Pd8Sb3 (R-3c)
functional: r²SCAN
4d-projected electron count per Pd site in the occupied bands: 9.4
occupied Pd 4d band centre relative to EF: -3.01 eV
5s-projected electron count per Sb site in the occupied bands: 1.5
occupied Sb 5s band centre relative to EF: -10.43 eV
5p-projected electron count per Sb site in the occupied bands: 3.3
occupied Sb 5p band centre relative to EF: -4.53 eV

ScHf2Ir4Zn (R-3m)
functional: r²SCAN
3d-projected electron count per Sc site in the occupied bands: 1.9
occupied Sc 3d band centre relative to EF: -3.60 eV
5d-projected electron count per Hf site in the occupied bands: 3.0
occupied Hf 5d band centre relative to EF: -3.81 eV
5d-projected electron count per Ir site in the occupied bands: 8.1
occupied Ir 5d band centre relative to EF: -3.54 eV

Tl4InBr7 (C2/m)
functional: r2SCAN+rVV10
4p-projected electron count per Br site in the occupied bands: 5.4
DOS-weighted average of E − E_VBM over occupied Br 4p states: -1.57 eV

ScHfIrAu (P4mm)
functional: r²SCAN
5d-projected electron count per Au site in the occupied bands: 9.5
occupied Au 5d band centre relative to EF: -5.31 eV

C3H7O2N (P-1)
functional: r2SCAN+rVV10
2p-projected electron count per C site in the occupied bands: 2.6
DOS-weighted average of E − E_VBM over occupied C 2p states: -4.16 eV
1s-projected electron count per H site in the occupied bands: 0.7
DOS-weighted average of E − E_VBM over occupied H 1s states: -4.74 eV
2p-projected electron count per O site in the occupied bands: 4.6
DOS-weighted average of E − E_VBM over occupied O 2p states: -2.94 eV

UB12 (Fm-3m)
functional: r²SCAN
6d-projected electron count per U site in the occupied bands: 2.6
occupied U 6d band centre relative to EF: -5.09 eV
5f-projected electron count per U site in the occupied bands: 2.8
occupied U 5f band centre relative to EF: -1.11 eV
2p-projected electron count per B site in the occupied bands: 2.3
occupied B 2p band centre relative to EF: -4.92 eV

YZnGa3 (C2)
functional: r²SCAN
4p-projected electron count per Ga site in the occupied bands: 2.5
occupied Ga 4p band centre relative to EF: -4.10 eV

CrZrTe4 (P2/m)
functional: r2SCAN+rVV10
3d-projected electron count per Cr site in the occupied bands: 4.9
occupied Cr 3d band centre relative to EF: -1.92 eV
4d-projected electron count per Zr site in the occupied bands: 2.9
5s-projected electron count per Te site in the occupied bands: 1.8
occupied Te 5s band centre relative to EF: -10.82 eV
5p-projected electron count per Te site in the occupied bands: 4.3